First-principles data

DFT (r2SCAN) run on monoclinic Mg2Au5 intermetallic (space group C2/m) finished: energy given off on taking up N2 = 0.99 eV per molecule, mass that the first step takes up as N2 = 0.3 %
DFT (r2SCAN) run on L12 YPt3 (space group Pm-3m) finished: energy given off on taking up N2 = 0.14 eV per molecule, mass that the first step takes up as N2 = 0.6 %
DFT (r2SCAN) run on GdSb (space group Fm-3m) finished: energy given off on taking up N2 = 1.71 eV per molecule, mass that the first step takes up as N2 = 5.0 %
DFT (r2SCAN) run on tetragonal gadolinium platinum bismuth antimonide (Gd2Pt2BiSb) (space group P-4m2) finished: energy given off on taking up N2 = 1.62 eV per molecule, mass that the first step takes up as N2 = 1.1 %
DFT (r2SCAN) run on tetragonal barium manganese germanide (BaMn2Ge2) (space group I4/mmm) finished: energy given off on taking up N2 = 2.07 eV per molecule, mass that the first step takes up as N2 = 4.8 %
DFT (r2SCAN) run on Y6Pt13Al4 (space group Im-3m) finished: energy given off on taking up N2 = 3.25 eV per molecule, mass that the first step takes up as N2 = 1.2 %
DFT (PBE) run on hexagonal CaIn2Bi2 intermetallic (space group P6_3/mmc), species: N2 finished: energy given off on taking up N2 = 0.43 eV per molecule, mass that the first step takes up as N2 = 0.7 %